Computed values

ordered Hf₀.₇₅Zr₀.₂₅O₂ (P4̄m2, #115), biaxial ε∥ = +2%, (100) plane | r²SCAN | hole conductivity effective mass (directional harmonic mean) 1.285 m_e | strain energy per atom 7.216 meV per atom | mean in-plane stress σ∥ (positive = tensile) 5.219 GPa
ordered InP₀.₂₅Sb₀.₇₅ (P4̄m2, #115) | LDA | ΔHf -0.1 eV atom⁻¹
Al2O3 (R-3), +2% uniaxial strain along [0001] | PBE+D3(BJ) | static dielectric constant κ 10; vs observed: unstrained Al2O3 (alumina): static permittivity 9.8 (at 100 MHz)
ordered W₀.₅Mo₀.₅Te₂, isolated sheet, biaxially strained in plane by +0.8% | PBE | EA 3.8 eV
ZrSnS4 (P2/m) | PBE+D3(BJ) | lowest Γ-point phonon frequency excluding acoustic modes (imaginary reported as negative) 38.99 1/cm
Ba₂ZrSnO₆ (barium zirconium tin oxide) (P4/mmm, #123), uniaxial strain ε = +2% along [110] | rigid-ion Morse (force field) | V/N 15 Å^3/atom
BaCdAsF (P4/nmm), +1% uniaxial strain along [001] | r²SCAN | hole conductivity effective mass (directional harmonic mean) 0.423 m_e | strain energy per atom 0.272 meV per atom | uniaxial stress (+ tensile, − compressive) 0.424 GPa
α-Ga₂O₃ | PBE0@PBE | theoretical E_gap 5.2 eV; vs observed: band gap 5.1 eV (α, corundum)
ordered TiTe₀.₂₅Se₀.₇₅ (P6̄m2, #187) | PBE | volumetric mass density 6.331 g cm⁻³ | mean nearest-neighbour (NN) spacing 2.634 Å | length of lattice vector a 3.480 Å | c-axis lattice parameter 13.90 Å | mean Se-site bond distance (CN = 6) 2.617 Å
NbSiC₂ (R3m, #160) | PET-OMat-S (machine-learned potential) | V/N 12 Å^3/atom
Ru₂B₃ (ruthenium boride) (P6₃/mmc, #194) | PBE | density of states N(E) averaged over approximately EF ± 0.2 eV 0.209 states/eV per atom
Ba2TiRuO6 (P4/mmm), -2% biaxial strain in the (001) plane | PBEsol | total magnetic moment per atom 0.0 μB per atom